First-principles data

With r²SCAN, we obtain for half-Heusler FeNiSb a maximum local magnetic moment of 3.30 μ_B, a saturation magnetization of 0.00 T, a magnitude of the spin polarisation P at the Fermi energy of 0.00 % and a min(E_non-FM) − E_FM of -109 meV per magnetic atom. When it is measured, the saturation moment per atom is 0.787 μB (C1_b half-Heusler).

With r²SCAN, we obtain for Gd3Bi5O12 (space group I-43m) (remark: the magnetic order is undecided) a maximum local magnetic moment of 6.86 μ_B, a saturation magnetization of 0.24 T and a min(E_non-FM) − E_FM of -1 meV per magnetic atom.

With r²SCAN, we obtain for Mg3Mn2Ti5N10 (space group P-1) a maximum local magnetic moment of 3.88 μ_B, a saturation magnetization of 0.00 T, a magnitude of the spin polarisation P at the Fermi energy of 0.00 % and a min(E_non-FM) − E_FM of -39 meV per magnetic atom.

With r²SCAN+rVV10, we obtain for WSi7Se8S7F (space group P1) (remark: the magnetic order is undecided) a maximum local magnetic moment of 1.59 μ_B, a saturation magnetization of 0.06 T and a min(E_non-FM) − E_FM of -1 meV per magnetic atom.